Calculated properties

compound; space group; system; method; hole mobility calculated with full matrix elements [cm2/V·s]
half-Heusler LuNiSb; F-43m; carriers: holes; full matrix elements in PBEsol, on HSE06's bands; 1000
Bi2O2S; Pnnm; carriers: holes; full matrix elements in PBEsol, on HSE06's bands; 18